ωB97M-V//ωB97X-D3(BJ) predicts that gaseous Ti(NMe2)3 (name: tris(dimethylamido)titanium) (remark: not checked against measurements; a ground state's spin is unsure) has an adiabatic electron affinity (EA_a) of 0.04 eV and an anion vertical detachment energy of 0.51 eV. DFT-r2SCAN gives W substituting for Al (WAl) in Al3 Ru2 (space group I4/mmm) (Wyckoff position 2a of Al) (remark: not checked against measurements) a ΔE_f relative to the most stable W site (Ru-rich limit set by E_f = 0 for a native defect) of 0.00 eV, a ΔE_f relative to the most stable W site (Al-rich limit set by E_f = 0 for a native defect) of 0.00 eV and an E_f − E_f,min for W sites at mid-range chemical potentials of 0.00 eV. transition-state theory with Eckart tunneling on PW6B95-D3(BJ)//ωB97X-D3(BJ) predicts that the gas-phase reaction HfCpCl3 + Si(OH)(CH3)(OSiH3)2 → Hf(OSi(CH3)(OSiH3)2)Cl3 + CpH (second reactant: a molecular model of a silanol beside a methyl; surface modeled: a low-k organosilicate) (remark: not checked against measurements; another of the model's groups binds in the highest saddle, which may lie too low) has a log10 of the high-pressure-limit rate constant (cm³ molecule⁻¹ s⁻¹) at 100 °C of -25.0, a log10 of the high-pressure-limit rate constant (cm³ molecule⁻¹ s⁻¹) at 200 °C of -23.6, a log10 of the high-pressure-limit rate constant (cm³ molecule⁻¹ s⁻¹) at 300 °C of -22.7 and a log10 of the high-pressure-limit rate constant (cm³ molecule⁻¹ s⁻¹) at 400 °C of -22.0. transition-state theory with Eckart tunneling on PW6B95-D3(BJ)//ωB97X-D3(BJ) gives the gas-phase reaction ZrF4 + CH3OH → Zr(CH3O)F3 + HF (remark: the same calculation in ωB97M-V missed its lab check on rates; overstated, as the saddle lies below the reactants) a log10 of the high-pressure-limit rate constant (cm³ molecule⁻¹ s⁻¹) at 100 °C of -14.0, a log10 of the high-pressure-limit rate constant (cm³ molecule⁻¹ s⁻¹) at 200 °C of -14.0, a log10 of the high-pressure-limit rate constant (cm³ molecule⁻¹ s⁻¹) at 300 °C of -13.9 and a log10 of the high-pressure-limit rate constant (cm³ molecule⁻¹ s⁻¹) at 400 °C of -13.9. DFT (LDA) predicts that a (001) TiO2/GeO2 SL (anatase) (1/1 cation-layer stacking, stress-free) (remark: not checked against measurements) has an energy relative to 0.5 anatase TiO2 + 0.5 rutile GeO2 of 170.1 meV per formula unit. r2SCAN molecular dynamics gives the recoil ejection of O(CH3) from the surface of α-cristobalite SiO2(101) with 4.9 OCH3 per nm² (7.224 eV of recoil energy imparted along the outward normal to the entire O(CH3) moiety, attached via 1 O–Si bond with its O lying 1.83 Å beneath the topmost atom, 1.63 nm² simulation cell, 0 K, single run) a magnetic moment enclosed by the atom-centred spheres of the O(CH3) at a simulation time of 7.94 fs of 0.00 μ_B, a magnetic moment enclosed by the atom-centred spheres of the O(CH3) at a simulation time of 18.71 fs of 0.00 μ_B, a magnetic moment enclosed by the atom-centred spheres of the O(CH3) at a simulation time of 32.19 fs of 0.00 μ_B, a magnetic moment enclosed by the atom-centred spheres of the O(CH3) at a simulation time of 54.69 fs of 0.57 μ_B, a magnetic moment enclosed by the atom-centred spheres of the O(CH3) at a simulation time of 89.19 fs of 0.72 μ_B and a magnetic moment enclosed by the atom-centred spheres of the O(CH3) at a simulation time of 132.69 fs of 0.76 μ_B. DFT-PBEsol predicts that antipolar orthorhombic (Pbca) Hf0.5Zr0.5O2 with Y on 18.8% of the cation sites and compensating vacancies on 4.69% of the O sites (stress-free, one quasi-random Hf13Zr13Y6O61 cell) (remark: the antipolar phase is strongly distorted; a more distorted form of the stress-free antipolar phase is lower) has a shortest lattice parameter of the pseudocubic cell of 5.091 Å, an intermediate pseudocubic lattice constant of 5.135 Å and a longest cell edge in the pseudocubic setting of 5.210 Å. BEEF-vdW on rescaled rev-vdW-DF2 geometries predicts that Ga_Si in CoSi(100) (Co/Si-terminated, site depth 0.6 Å) (remark: the same calculation in rev-vdW-DF2 missed its lab check on pure metals; the clean slab may be magnetic) has a ΔE for host + GaH3(g) → host with Ga in place of one Si + 3/2 H2(g) + Si(s) of -0.87 eV. optB88-vdW//rev-vdW-DF2 gives H loss from cyclo[CH2CH2CH2CH2CH2CH2]* to the surface, giving cyclo[CH2CH2CH2CH2CH2CH]* + H*, on Ru(0001) (remark: the same calculation in rev-vdW-DF2 missed its lab check) an activation energy from the adsorbed reactant of 0.79 eV and an apparent activation barrier, referenced to the gas-phase reactant of 0.00 eV. ωB97M-V//ωB97X-D3(BJ) gives gaseous ZnFBr (name: bromofluorozinc) an E(cation, optimized) − E(cation, neutral geometry) of -0.11 eV and a ΔE for anion relaxation from the neutral equilibrium structure of -0.78 eV. harmonic transition-state theory on rev-vdW-DF2 predicts that H loss from cyclo[CH2CH2CH2CH2CH2CH2CHCH]* to the surface, giving cyclo[CH2CH2CH2CHCH2CH2CHCH]* + H*, on Rh(211) (remark: this method missed its lab check on barriers) has a log10(k_f/s⁻¹) at 200 °C of 7.5, a log10(k_f/s⁻¹) at 300 °C of 8.3, a log10(k_f/s⁻¹) at 400 °C of 8.9, a log10 of the reverse rate coefficient in s⁻¹ per surface site at 300 °C, for unit coverages of the reacting species of 7.3 and a log10 γ at 300 °C, γ = reaction probability per gas-surface collision of 0.0. r2SCAN with HSE06 band edges predicts that Na on B's site in cubic BAs (space group F-43m) (in the growth that favours it most, with chemical potentials relative to the elements of -1.34 eV for Na and -0.24 eV for B) (remark: not checked against measurements) has a formation energy E_f of the defect with charge +1 for a Fermi level at the top of the valence band of 5.30 eV, a formation energy E_f of the defect with charge -1 for a Fermi level at the top of the valence band of 6.80 eV and a formation energy E_f of the defect with charge -2 for a Fermi level at the top of the valence band of 8.40 eV. DFT-HSE06 gives the vacancy-vacancy pair (VGa–VAs) in gallium arsenide (charge -1, spin 1/2, about Cs symmetry, nucleus: As with 4 Ga at 2.44 to 2.49 Å, 2.47 Å from the atom with the most spin, mean of 2 alike) (remark: this charge is never the stable one) a Voronoi spin population of the atom of 0.042 electrons, an integrated s spin density inside the atomic PAW sphere of 0.002 electrons, an integrated p spin density inside the atomic PAW sphere of 0.017 electrons and a N_d↑ − N_d↓ in the atom's PAW sphere of 0.002 electrons. DFT-r2SCAN predicts that silicon dangling bond with two N neighbors and one O neighbor, near the interface between Si(001) and Si4O5N2 (4.1 Å into the amorphous Si4O5N2 from interface 1, total charge 0, reaction: Si-H → bare Si + H on a nearby anion) (remark: one path at one site in one model; an end point may not be fully relaxed; the path dips below its start; not checked against measurements) has a reaction energy of 0.40 eV. ωB97M-V//ωB97X-D3(BJ) gives gaseous MgMe(NH2) (name: amido(methyl)magnesium) (remark: the ion is at best metastable) a Mg(3s) character of the attached electron's orbital at the anion's equilibrium geometry of 44 %, a C(2p) character of the attached electron's orbital at the anion's equilibrium geometry of 6 %, an excess-electron orbital weight outside the occupied free-atom shells (relaxed anion) of 42 % and a root-mean-square radius of the excess electron's orbital at the optimized anion geometry of 3.2 Å. DFT (LDA) predicts that h-BN-like GaN with 4.17% Yb substitution on the cation sublattice, layers constrained to be planar (no applied stress, one SQS realization with cell contents Ga46Yb2N48) (remark: not checked against measurements) has a ΔE vs. wurtzite (B4) of 448.4 meV per formula unit. r2SCAN+rVV10 predicts that a shorted capacitor of tetragonal (P4mm) BaTiO3 (001) between Pt(001) electrodes (17 cation planes thick, ending in BaO, at -3% biaxial strain, fcc Pt strained to fit the film, single domain) (remark: not checked against measurements; an interface reacted) has a zero-field polarization along the film normal for the mid-film geometry of 54.5 μC/cm2, an electric displacement D at the film center of 54.9 μC/cm2 and a relative change in out-of-plane lattice spacing from bulk to film center at the same in-plane lattice of 0.4 %. r2SCAN+rVV10 gives NH adsorbate on a hydroxylated monoclinic ZrO2(-111) surface with a bridging OH coverage of 4.5 per nm² (undissociated, 0.75 molecules/nm²) a net charge of the adsorbed species by Bader partitioning of -0.38 e, a shift in the local vacuum level above the surface upon adsorption of -0.10 eV and an absolute value of the Hirshfeld magnetic moment on the adsorbate of 0.00 μ_B. transition-state theory on rev-vdW-DF2//r2SCAN+rVV10 predicts that aniline adsorbed on hydroxylated hexagonal La2O3(0001) slab with a surface OH concentration of 10.0 nm⁻² (cell footprint 1.20 nm², gas pressure set to 10 Pa) (remark: not checked against measurements; includes a rearrangement of the surface; the slab has a lower form; the surface has many forms, and lower ones may exist) has a log10(equilibrium coverage) of the molecularly adsorbed species at 250 °C, as a fraction of sites and with reactions neglected of -5.6. DFT-PBEsol gives polar orthorhombic (Pca21) Hf0.5Zr0.5O2 with Ca on 3.12% of the cation sites and compensating vacancies on 1.56% of the O sites (clamped to the polar phase's (111) plane at 0% biaxial strain, in its own lowest orientation, one quasi-random Zr16Hf15CaO63 cell) (remark: not checked against measurements) a computed E_g (counting any defect levels) of 3.56 eV. PBE0-D3(BJ)//ωB97X-D3(BJ) predicts that the gas-phase dissociation GeOF2 → GeF2 + O (remark: not checked against measurements) has a bond dissociation energy D_0 of 2.81 eV. r2SCAN+rVV10 predicts that a shorted capacitor of tetragonal (P4mm) BaTiO3 (001) between MoO2-ended SrMoO3(001) electrodes (17 cation planes thick, ending in BaO, cubic perovskite SrMoO3 strained to fit the film, abrupt single-domain model) (remark: not checked against measurements; carriers spilled into the film in r2SCAN+rVV10, so barriers and fields reflect a pinned band edge, not the interface) has a mid-film out-of-plane polarization as a fraction of the bulk value of 72 %. B3LYP-D4/C-PCM gives the intermediate in the aqueous cleavage of the Si-Si bond of SiH2(SiH3)-SiH3 (a cluster model of silicon) by HF with acetic acid (3 further explicit waters, etchant at 1 mol/L, its parts already together, associative path; at this point: adduct) a Si–Si(leaving group) distance of 2.456 Å, an internuclear separation R(Si–F) of the new bond of 1.931 Å and an entering group–reaction centre–leaving group bond angle of 177 deg. harmonic transition-state theory on r2SCAN+rVV10//rev-vdW-DF2 gives the reaction Al(CH3CH(CH2)CH3)(hfac)* → Al(hfac)* + CH3CH(CH2)CH3* on Al-terminated θ-CuAl2(001) (hfac: hexafluoroacetylacetonate) (remark: the same calculation in rev-vdW-DF2 missed its lab check on barriers) a log10(k_f/s⁻¹) at 200 °C of -1.3, a log10(k_f/s⁻¹) at 300 °C of 1.2, a log10(k_f/s⁻¹) at 400 °C of 3.0 and a log10 of the reverse rate coefficient in s⁻¹ per surface site at 300 °C, for unit coverages of the reacting species of 9.0.